Computed values

With r2SCAN+rVV10//rev-vdW-DF2, we obtain for atomic Ru adsorbed on Ru(0001) (remark: the same calculation in rev-vdW-DF2 missed its lab check) a formation energy (against Ru(s)) of 1.37 eV. Calculations on CCCHCO on the (110) surface of molybdenum with RPBE//rev-vdW-DF2 (remark: the same calculation in rev-vdW-DF2 missed its lab check) yield a formation energy (against CH4(g), H2O(g) and H2(g)) of 5.00 eV. Calculations on CH2C(O)CHC(CH)O on N-precovered Rh(111) (4.0 N/nm²) (lateral cell area: 1.01 nm²) with r2SCAN+rVV10//rev-vdW-DF2 (remark: the same calculation in rev-vdW-DF2 missed its lab check on clean surfaces; the slab's lower magnetic state isn't used) yield a formation energy (against CH4(g), H2O(g) and H2(g)) of 6.52 eV and a change in adsorption energy from the clean surface (positive if weaker) of 0.49 eV. With HISS, we obtain for the N_O defect in amorphous InGaZnO4 (mean across sites, E_F at CBM, reservoirs ½N2 and ½O2) (remark: a learned potential made the glass; not checked against measurements, and a related check on crystals missed) a formation energy (charge +1) of 6.36 eV and a formation energy (charge -1) of 3.68 eV. Calculations on Cl_i defect in amorphous In-Zn oxide, cation ratio In:Zn = 5:1 (site average, E_F at the conduction-band edge, referenced to ½Cl2) with DD-PBE0 (remark: a learned potential made the glass; not checked against measurements) yield a formation energy (charge -1) of -0.70 eV. With r2SCAN+rVV10//rev-vdW-DF2, we obtain for SiOC(CF3)(CHC(CF3)(O)) on Ir(111) (remark: the same calculation in rev-vdW-DF2 missed its lab check; some starts fell apart, so it may be short-lived) a formation energy (against H2O(g), CH4(g), SiH4(g), HF(g) and H2(g)) of 6.71 eV. Calculations on CHCHCHCHCH on Ni/Si-terminated NiSi(111) with optB88-vdW//rev-vdW-DF2 (remark: the same calculation in rev-vdW-DF2 missed its lab check) yield a formation energy (against CH4(g) and H2(g)) of 4.72 eV. Calculations on Mo((CH3)3CN)2(HN(CH3)2)(NH) adsorbed on Mo/N-terminated β-Mo2N(001) with RPBE//rev-vdW-DF2 (remark: the same calculation in rev-vdW-DF2 missed its lab check) yield a formation energy (against Mo(s), CH4(g), NH3(g) and H2(g)) of 9.69 eV. With RPBE//rev-vdW-DF2, we obtain for MoCl adsorbed on Si-terminated tetragonal MoSi2(112) precovered with 12.1 O per nm² (1.24 nm² cell) (remark: the same calculation in rev-vdW-DF2 missed its lab check on clean surfaces; the surface itself rearranges; the layer rearranges into a higher form than its reference, and a lower one may exist; an adsorbed atom has sunk below the surface; the layer has a lower arrangement that the search missed; may include a further rebuilding of the surface) a formation energy (against Mo(s), HCl(g) and H2(g)) of 0.97 eV and a change in adsorption energy from the clean surface (positive if weaker) of 2.36 eV.